## ordered CdS0.5Te0.5 in P3m1, trigonal
Stillinger-Weber (force field) results
remark: without LO-TO splitting
maximum zone-center phonon frequency (no LO-TO splitting): 347 1/cm